Q: What does r²SCAN give for Cu4IrLa (space group Cmmm, no. 65)?
A: The average La Bader charge is 1.56 e, the average Ir Bader charge is -1.04 e and the average Cu Bader charge is -0.13 e.

Q: What does r²SCAN give for In2PdMg7 (space group C2/c, no. 15)?
A: The average Mg Bader charge is 1.33 e, the average Pd Bader charge is -4.46 e and the average In Bader charge is -2.43 e.

Task: estimate the r²SCAN result for Ga4Zr5 (space group P63/mcm, no. 193).
Answer: average Zr Bader charge 1.10 e and average Ga Bader charge -1.38 e

Task: estimate the r²SCAN result for PtBiSbO6 (space group P-31c, no. 163).
Answer: average Bi Bader charge 2.12 e, average Pt Bader charge 1.64 e, average Sb Bader charge 3.01 e and average O Bader charge -1.13 e

Q: What does r²SCAN give for PdMg5 (space group Cmmm, no. 65)?
A: The average Mg Bader charge is 1.07 e and the average Pd Bader charge is -5.17 e.

Task: estimate the r²SCAN result for Pb4AlSb3O13 (space group R3m).
Answer: average Pb Bader charge 1.39 e, average Al Bader charge 2.60 e, average Sb Bader charge 3.10 e and average O Bader charge -1.34 e

Q: What does r²SCAN give for W3V3B4 (space group Amm2, no. 38)?
A: The average V Bader charge is 0.97 e, the average W Bader charge is 0.56 e and the average B Bader charge is -1.14 e.

Q: What does r2SCAN+rVV10 give for PdK2P2S6 (space group Pnma, no. 62)?
A: The average K Bader charge is 0.85 e, the average Pd Bader charge is 0.32 e, the average P Bader charge is 1.44 e and the average S Bader charge is -0.82 e.

Task: estimate the r²SCAN result for Ba5P (space group C2/m, no. 12).
Answer: average Ba Bader charge 0.41 e and average P Bader charge -2.04 e

Q: What does r²SCAN give for GaV3N (space group Pm-3m, no. 221)?
A: The average V Bader charge is 0.98 e, the average Ga Bader charge is -1.04 e and the average N Bader charge is -1.90 e.

Task: estimate the r2SCAN+rVV10 result for C14H18CuN4O14 (space group P-1, no. 2).
Answer: average N Bader charge -0.22 e, average H Bader charge 0.35 e, average Cu Bader charge 1.23 e, average C Bader charge 0.47 e and average O Bader charge -0.94 e

Q: What does r2SCAN+rVV10 give for digallium pentatelluride (space group I4/m, no. 87)?
A: The average Ga Bader charge is 0.68 e and the average Te Bader charge is -0.27 e.

Task: estimate the r²SCAN result for ZrNiP2 (space group P4/nmm).
Answer: average Zr Bader charge 1.73 e, average Ni Bader charge 0.01 e and average P Bader charge -0.87 e

Q: What does r2SCAN+rVV10 give for C11H10N2O2 (space group Cc)?
A: The average C Bader charge is 0.38 e, the average H Bader charge is 0.08 e, the average O Bader charge is -1.18 e and the average N Bader charge is -1.28 e.

Task: estimate the r²SCAN result for ZnBa5 (space group P4/mmm, no. 123).
Answer: average Ba Bader charge 0.29 e and average Zn Bader charge -1.47 e

Task: estimate the r2SCAN+U result for NpY2Ba3O9 (space group Immm, no. 71).
Answer: average Ba Bader charge 1.59 e, average Y Bader charge 2.19 e, average Np Bader charge 2.80 e and average O Bader charge -1.33 e

Q: What does r2SCAN+rVV10 give for In2Ag2TeSe3 (space group C2, no. 5)?
A: The average Ag Bader charge is 0.28 e, the average In Bader charge is 1.06 e, the average Te Bader charge is -0.48 e and the average Se Bader charge is -0.74 e.

Q: What does r²SCAN give for moëloite (Pb6Sb6S17)?
A: The average Pb Bader charge is 1.13 e, the average Sb Bader charge is 1.23 e and the average S Bader charge is -0.83 e.

Q: What does r2SCAN+rVV10 give for InPo (space group R3m, no. 160)?
A: The average In Bader charge is 0.46 e and the average Po Bader charge is -0.46 e.

Q: What does r2SCAN+rVV10 give for Sn3Sb4 (space group R-3m, no. 166)?
A: The average Sn Bader charge is 0.33 e and the average Sb Bader charge is -0.25 e.

Q: What does r2SCAN+U give for MoMn2CaBa4O12 (space group R3m, no. 160)?
A: The average Ba Bader charge is 1.62 e, the average Ca Bader charge is 1.56 e, the average Mn Bader charge is 1.94 e, the average Mo Bader charge is 2.85 e and the average O Bader charge is -1.23 e.

Task: estimate the r2SCAN+rVV10 result for HSeF (space group P1, no. 1).
Answer: average H Bader charge 0.75 e, average Se Bader charge 0.02 e and average F Bader charge -0.77 e

Q: What does r2SCAN+rVV10 give for SnInCa4P2 (space group Amm2, no. 38)?
A: The average Ca Bader charge is 1.40 e, the average In Bader charge is -0.63 e, the average Sn Bader charge is -0.99 e and the average P Bader charge is -1.99 e.

Task: estimate the r²SCAN result for Sn2ZnAu2 (space group P21/m, no. 11).
Answer: average Au Bader charge -0.76 e, average Zn Bader charge 0.41 e and average Sn Bader charge 0.56 e